## Mo/Co(2 ML)/Cu(111) (single adatom, pseudomorphic film)
transition-state theory on RPBE with PBEsol's prefactor results
remark: not checked against measurements; the added element's arrangement is assumed
k_hop per path along the easiest direction (T = 25 °C): 2.7e+06 s⁻¹
k_hop per path along the easiest direction (T = 100 °C): 4.6e+07 s⁻¹
k_hop per path along the easiest direction (T = 250 °C): 1.2e+09 s⁻¹
k_hop per path along the easiest direction (T = 400 °C): 7e+09 s⁻¹

## gaseous MoOFCl⁻, doublet, anion of: chlorofluorooxomolybdenum
ωB97X-D3(BJ) results
Hirshfeld spin density on F: 0.04
Hirshfeld spin density on Cl: 0.07

## a-HfO₂ slab with 6.7 surface OH per nm², butylphosphonic acid adsorbed, 1.19 nm² cell
r²SCAN+rVV10 results
remark: one patch of a glass that a learned potential made
minimum interatomic distance between O of the adsorbed molecule and Hf of the substrate surface: 2.17 Å
minimum interatomic distance between H of the adsorbed molecule and O of the substrate surface: 1.44 Å
maximum O-H bond elongation upon adsorption: 10 %
net molecular charge in the adsorbed state (Bader partitioning): -0.06 e

## the aqueous half-reaction [CuF(H2O)5]⁺ + e⁻ ⇌ [CuF(H2O)2] + 3 H2O
LC-ωPBE-D3(BJ)/SMD//B3LYP-D4 with no outer waters and a literature proton hydration energy results
remark: the same calculation in ωB97M-V/SMD missed its lab check; the method's mean absolute error on like measurements is 0.44 V
standard-state reduction potential referenced to SHE: 0.62 V

## the gas-phase dissociative ionization e⁻ + GaH2(NEtMe) → GaH2⁺ + NEtMe + 2 e⁻
CCSD(T)//ωB97X-D3(BJ) results
remark: not checked against measurements
thermodynamic energy threshold E_thr at 0 K: 10.55 eV

## gas-phase reaction e + CFCl₂ → CFCl + Cl⁺ + 2e
B2GP-PLYP-D3(BJ)//ωB97X-D3(BJ) results
remark: not checked against measurements
thermodynamic energy threshold E_thr at 0 K: 15.44 eV

## adsorbate-free W (110) facet, S atom (bonded to 2 C, and to W of the surface) of intact adsorbed thiophene, coverage 0.88 per nm²
PBEsol ΔSCF on r²SCAN+rVV10 geometries results
remark: not checked against measurements; at best metastable, as a reacted form is lower
core-level S 2p3/2 binding-energy shift (relative to S bonded to 2 C in gaseous thiophene, after adding the adsorbate-free surface's work function): -1.64 eV

## the aqueous cleavage of the Ga-N bond of [Ga(OH)3-NH2]⁻ (a cluster model of GaN in an alkali) by HF2⁻, 3 further explicit waters, etchant at 1 mol/L, a path on which the metal first binds the new group
LC-ωPBE-D3(BJ)/SMD//B3LYP-D4 results
remark: this method missed its lab check; the change with temperature is unreliable; continuum solvation is poor at so high a charge; the metal has fewer neighbors than in many solids, so may react far more easily than its film; the metal may hold too few waters; ωB97M-V's barriers on metals are below measured ones
log10 k (Eyring, per bond, k in s⁻¹, 80 °C, 1 M etchant): 10.4

## an adlayer of N(CH3)2 on Si-terminated TiSi(210) (axes b < c < a), 0.97 nm² cell
rev-vdW-DF2 results
remark: the surface itself rearranges; a forced packing, past saturation
φ (coverage 7.2 nm⁻²): 2.94 eV
average QTAIM (Bader) charge per adsorbate at 7.2 nm⁻²: -0.72 e

## reaction RuH2(PF3)4(g) + SiH3N(CH3)2(g) → RuSi(s) + 4 PF3(g) + CH3NCH2(g) + 3 H2(g)
rev-vdW-DF2 results
remark: this method missed its lab check, putting depositions too far uphill
reaction energy without zero-point or thermal corrections: 2.22 eV
reaction free energy ΔG(T = 200 °C, pi = 1 bar for each gas): -2.32 eV
reaction free energy ΔG(T = 300 °C, pi = 1 bar for each gas): -3.15 eV
reaction free energy ΔG(T = 400 °C, pi = 1 bar for each gas): -3.98 eV

## interstitial O₂ molecule in 10:1:1 amorphous In-Ga-Zn oxide (ratio In:Ga:Zn), at a site beside a void where it rests at charge 0 as a triplet O2 molecule, with O bonded to In at 2.61 Å, and O bonded to Zn at 2.40 Å, Fermi level at the conduction band minimum, against O2 gas
HSE06 (relaxed in HSE06) results
remark: a learned potential made the glass; not checked against measurements, and a related check on crystals missed; without dispersion; one site in one model
defect formation energy E^f[X^q] for q = 0: 1.69 eV
defect formation energy E^f[X^q] for q = -1: 1.07 eV
defect formation energy E^f[X^q] for q = -2: 0.66 eV

## a-InGaZnO (In:Ga:Zn = 5:1:3), H atom (of a hydroxyl; nearest O at 0.966 and 2.44 Å; its O has In at 2.19 Å (which has 6 O), In at 2.21 Å (6 O), In at 2.44 Å (6 O)) at interstitial H (charge +1; as a hydroxyl; nearest metals Zn at 2.3 Å, In at 2.6 Å, In at 2.7 Å, In at 2.7 Å and Zn at 3.0 Å)
HSE06 on r²SCAN geometries results
remark: such values missed their lab check, which had only other elements; a learned potential made the glass
²H quadrupole coupling constant C_Q: 0.303 MHz
EFG asymmetry parameter η: 0.04

## dissociation of adsorbed CH₃Cl into adsorbed CH₃ and Cl on Ru(0001)
rev-vdW-DF2 results
TS C···Cl distance (bond cleavage): 2.13 Å
rigid-slab imaginary frequency at the first-order saddle point, given as a positive number: 349 cm⁻¹
net Bader charge on the adsorbate in the activated complex: -0.20 e
zero-point energy correction to the forward activation energy: -0.11 eV

## the reaction Al(CH3)3F* + RhF5* → Al(CH3)2F* + Rh(CH3)F5* on Rh(111)
harmonic transition-state theory on optB88-vdW//rev-vdW-DF2 results
remark: the same calculation in rev-vdW-DF2 missed its lab check on barriers; only an estimate, as no saddle converged; further bonds break past the saddle
log10 of the site-normalized backward rate constant in s⁻¹ at unit coverages, 300 °C: 0.1

## the second transition state in the aqueous oxidation of the Ge-Si bond of GeF3-SiH3 (a cluster model of SiGe) by H2O2, 3 further explicit waters, etchant at 1 mol/L, multistep oxidation; at this point: Ge-O forms, O-O breaks and H transfer
B3LYP-D4/C-PCM results
interatomic distance r(Ge-Si) for the bond to the departing group: 4.691 Å
absolute value of the imaginary frequency: 448 cm⁻¹
length of the forming Ge–O bond: 2.293 Å
angle between the incoming and leaving groups at the reaction center: 19 °

## the gas-phase dissociative electron attachment e⁻ + RuOBr4 → RuBr4⁻ + O
CCSD(T)//ωB97X-D3(BJ) results
remark: not checked against measurements; a large triples correction; a ground state's spin is unsure
thermodynamic energy threshold E_thr at 0 K: -0.42 eV

## gaseous Cu2(iPr-amd)2, from the crystal with space group C2/c, 4 formula units per primitive cell
rev-vdW-DF2 results
permanent electric dipole moment (μ): 0.00 D
⟨Cu–N⟩: 1.878 Å
mean bridged Cu-Cu distance: 2.413 Å

## LuB₄ (lutetium tetraboride) (space group P4/mbm)
r2SCAN results
unit cell dimension a: 7.015 Å
c-axis lattice parameter: 3.962 Å
experimental value: a = 6.997 Å (ThB4 type)

## gas-phase GeCl(OH) fragmenting into Ge(OH) and atomic chlorine
PBE0-D3(BJ)//ωB97X-D3(BJ) results
remark: not checked against measurements
D_0: 4.28 eV

## a-InGaZnO (In:Ga:Zn = 4:2:3), O atom (bonded to 2 In and 2 Zn; 2.49 Å from the defect) at an O vacancy holding one H (charge -1; as H on metal; the missing O was bonded to 3 In and 1 Zn; nearest metals In at 1.9 Å, In at 2.2 Å, In at 2.2 Å, In at 2.4 Å and Zn at 2.9 Å)
LAK on r²SCAN geometries results
remark: such values missed their lab check; a learned potential made the glass; it may ionize in a larger cell; metals trap two of the electrons, and in HSE06 such forms are almost never as stable as charge +1; the sign means little, as η is near 1
C_Q(¹⁷O): 2.71 MHz

## the reaction SiHI* → SiI* + H* on Ni/Si-terminated NiSi(111)
optB88-vdW//rev-vdW-DF2 results
remark: not checked against measurements
energy of reaction with all species adsorbed separately: -0.74 eV

## 4H-silicon carbide, O interstitial, net spin 1 μB at charge -1 and 0 μB at charge -2, in a metastable form at charge -1
r2SCAN results
remark: one charge is never the lowest (negative U); from an extrapolated curve; such values missed their lab check
E_rel (q = -1, from the q = -2 geometry): 0.44 eV
SHR in charge state -1, from the geometry of charge state -2: 8.4

## gaseous MoOS, name: oxosulfidomolybdenum
binary-encounter-Bethe (BEB) theory on Hartree-Fock orbitals with an ωB97M-V threshold results
remark: not checked against measurements; Hartree-Fock's electronic state may differ from DFT's
maximum total electron ionization cross section σ_max: 9.47 Å²
electron impact energy at maximum σ_ion: 72 eV

## gas-phase ion-pair formation e⁻ + n-Si4H10 → SiH3SiHSiH2SiH3⁺ + H⁻ + e⁻, parent molecule: tetrasilane
r²SCAN-D4//ωB97X-D3(BJ) results
remark: not checked against measurements
thermodynamic energy threshold E_thr at 0 K: 9.54 eV